Simulation summary

r²SCAN gives an O atom (bonded to 2 In and 1 Ga; 3.99 Å from the defect) at an O vacancy holding two H (charge 0; as two H on metals; the missing O was bonded to 1 Ga and 2 Zn; nearest metals Zn at 1.7 Å, Ga at 2.2 Å, Zn at 2.6 Å, Zn at 3.3 Å and Ga at 3.7 Å) in low-density non-crystalline InGaZnO4 (mass density 5.53 g/cm³) (remark: such values missed their lab check; a learned potential made the glass; includes a lasting rearrangement of the glass) an oxygen-17 quadrupolar coupling C_Q of 5.95 MHz and an electric-field-gradient (EFG) asymmetry η of 0.17.